Calculated properties

Mg2RbCsSb2 (No. 99) by PET-OMAD-S (machine-learned potential) => B0 20 GPa
CoAgCu4 (Amm2), 1 + 1 superlattice by GGA-PBEsol => net magnetic moment μ 0.25 μ_B/atom
ZrHfSc2N4 (No. 123), 1 + 1 superlattice by HSE => average DOS within approximately ±0.4 eV of the Fermi level 0.174 states/eV per atom
Pt5IrW2 (No. 38) by PET-OMat-S (machine-learned potential) => B0 278 GPa